1. bare C54-phase TiSi₂(001), C atom (in C5H5; bonded to H and 2 C, and to Ti of the surface; one of 5 alike) of reacted TiCp(NMe2)3 (split into C6H18N3Ti (on Si and Ti) and C5H5 (on Ti)), θ = 0.64 nm⁻²: r2SCAN ΔSCF on r2SCAN+rVV10 geometries (remark: not checked against measurements; the thin slab distorts; the surface is metastable, as it has a lower form; other products may be lower) core-level C 1s binding-energy shift (relative to C bonded to H, 2 C and Ti in gaseous TiCp(NMe2)3, after adding the adsorbate-free surface's work function) -1.52 eV, initial-state part of the C 1s shift (relative to C bonded to H, 2 C and Ti in gaseous TiCp(NMe2)3, after adding the adsorbate-free surface's work function) 0.67 eV, final-state (screening) part of the C 1s shift (relative to C bonded to H, 2 C and Ti in gaseous TiCp(NMe2)3, after adding the adsorbate-free surface's work function) -2.19 eV
2. dissociation of adsorbed CpH into adsorbed Cp and H on Pt(111): rev-vdW-DF2 (remark: not checked against measurements) surface reaction energy ΔE, each adsorbate in its own cell -0.17 eV
3. amorphous Al₂O₃ with a surface OH density of 7.2 nm⁻², C atom (in C12H33HfN4; bonded to 3 H and N; one of 4 alike) of reacted Hf(NEtMe)4 (turned into C12H33HfN4 (with H from the slab, on O)), θ = 0.45 nm⁻²: r2SCAN ΔSCF on r2SCAN+rVV10 geometries (remark: not checked against measurements; one small patch, and a learned potential made the glass; the surface is metastable, as it has a lower form; other products may be lower) core-level C 1s binding-energy shift relative to C bonded to 3 H and N in gaseous Hf(NEtMe)4, a mean over 4 such atoms -0.16 eV, initial-state part of the C 1s shift relative to C bonded to 3 H and N in gaseous Hf(NEtMe)4, a mean over 4 such atoms 0.52 eV, ΔE_FS for C 1s relative to C bonded to 3 H and N in gaseous Hf(NEtMe)4, mean of 4 such atoms -0.68 eV
4. HZO (Pc), Mg–vacancy defect pair (Mg_Hf–V_O), polar orthorhombic phase, Hf and Zr in alternate (001) planes, charge -1, spin 1/2, on the O site with 2 Hf and 1 Zr at a mean 2.11 Å, about C1 symmetry, nucleus: Zr with 6 O at 2.02 to 2.23 Å, with the most spin: hybrid DFT (HSE06) ⁹¹Zr quadrupole coupling constant C_Q -59.2 MHz, electric field gradient asymmetry parameter 0.28, net unpaired spin inside the atomic Voronoi polyhedron 0.294 electrons, s contribution to the site's PAW-sphere spin magnetisation 0.029 electrons, atomic p spin population ρ_p (PAW sphere) 0.006 electrons, N_d↑ − N_d↓ in the atom's PAW sphere 0.124 electrons
5. pristine (0001) facet of hexagonal-phase La₂O₃, O atom (bonded to C; O-C 1.15 Å) of intact adsorbed Mo(CO)6, θ = 0.83 nm⁻²: r2SCAN ΔSCF on r2SCAN+rVV10 geometries (remark: its lab check passed, but had no case like this; the substrate's O line converged slowly; a bond of the surface opens; a little less sure, as it converged slowly) ΔBE(O 1s) vs. the substrate peak 4.23 eV, ΔBE_final(O 1s) vs. substrate peak 0.98 eV
6. β-Si3N4(10-10) with 4.5 NH2 and 4.5 NH per nm², band of the antisymmetric C-H stretch of CH3 bonded to Si (6 modes per cell) at the reacting site after the step N-H* + SiMe3(NMe2) → N-SiMe3* + HNMe2, 1.3 nm² cell: rev-vdW-DF2 (remark: such values missed their lab check in r2SCAN+rVV10; the product may have lower forms) harmonic vibrational frequency (intensity-weighted average) 3004 cm⁻¹
7. Mo(110) surface with θ_O = 0.5 ML in threefold hollow sites and (2×1) order, one impact of a neutral 35 eV Ar atom, 0° incidence (along the normal), aimed 0.1 Å from the top Mo atom, passing an O 1.1 Å above the top at 1.77 Å and another O 1.1 Å above the top at 1.78 Å, slab temperature 0 K: r2SCAN molecular dynamics (remark: one trajectory, not a mean) residual kinetic energy of the retained atoms when the run ends at 399 fs 5.91 eV, ΔE_pot at end of run (399 fs) 10.23 eV, time-integrated power lost through damping to the surrounding solid at the end of the 399 fs trajectory 8.28 eV
8. reaction TiF4* → TiF3* + F* on Al-terminated γ-TiAl(110) precovered with 3.7 CH3CH(CH2)CH3 per nm², 1.37 nm² surface supercell: harmonic transition-state theory on optB88-vdW//rev-vdW-DF2 (remark: the same calculation in rev-vdW-DF2 missed its lab check on clean surfaces' barriers; the surface itself rearranges; may include a further rebuilding of the surface; may be too fast, as any rise to the separated fragments isn't counted) log10 k_fwd (s⁻¹) at 200 °C 4.0, log10 k_fwd (s⁻¹) at 300 °C 5.6, log10 k_fwd (s⁻¹) at 400 °C 6.8
9. Mo(110)/wz-Al₀.₆₇Sc₀.₃₃N(0001)/Mo(110) heterostructure under short-circuit conditions, 8 cation planes thick, ordered alloy with zigzag chains of the rarer cation, bcc Mo strained to fit the film, abrupt single-domain model, with 1/3 N removed for each outermost cation at its top interface, polarized toward the top interface, planes counted from the interface that the polarization points away from: r2SCAN+rVV10 (remark: not checked against measurements) cation–anion polar displacement along the film normal in cation plane 7 0.51 Å
10. amorphous oxide with a metal composition of In:Ga:Zn = 1:1:2, In atom (bonded to 5 O; to 6 O without the defect; 2.06 Å from the defect) at an O vacancy (charge 0; the missing O was bonded to 1 In and 2 Zn; nearest metals Zn at 1.6 Å, Zn at 1.6 Å, In at 2.1 Å, Zn at 2.8 Å and In at 3.0 Å): HSE06 on r2SCAN geometries (remark: such values missed their lab check, which had only other elements; a learned potential made the glass) ¹¹⁵In C_Q -130 MHz
11. F-terminated β-Ga₂O₃(010) (11.6 F/nm²), ligand transfer F* + SiBr(CH3)3 → Br* + SiF(CH3)3, which hands Br to a top Ga atom (originally bonded to 3 F and 2 O), surface unit cell of 1.37 nm²: r2SCAN+rVV10 (remark: this method missed its lab check on barriers; the surface is metastable, as it has a lower form) energy barrier from the adsorbed state 0.52 eV, transition-state energy relative to the separated reactants -0.56 eV, reverse activation barrier relative to the adsorbed products 0.91 eV
12. second intermediate in the aqueous cleavage of the Si-Si bond of Si(OH)3-Si(SiH3)(GeH3)2 (a cluster model of SiGe) by HF2⁻, 3 further explicit waters, etchant at 1 mol/L, associative path; at this point: with the bond broken and a new group on the center: ωB97M-V/SMD//B3LYP-D4 IAO net charge q(Si) of the central atom 1.99 e, leaving-silicon IAO charge -0.46 e, WBI(Si–F, new bond) 0.62